DFT results

carbon dangling bond (three silicon neighbors) with added fluorine near the interface between SiO₂ and the polar faces of 4H-SiC (model 3), 4H-SiC(0001̄) C-face/SiO₂, interface no. 2, 0.9 Å on the semiconductor side / r2SCAN (remark: one site in one model; the site was built around H, so may be tight; a lower structure may be missing; not checked against measurements) / detachment energy of fluorine as a free atom, with the charge state staying at 0 3.44 eV / energy released on capture of an isolated fluorine atom from vacuum (EF − EV = 0 in 4H-SiC) 3.44 eV / Eb vs. free F atom (EF = Ev + Eg/2 in 4H-SiC, > 0 if bound) 3.44 eV / binding energy relative to an isolated F atom with the Fermi level at the conduction band minimum of 4H-SiC (positive = bound) 2.41 eV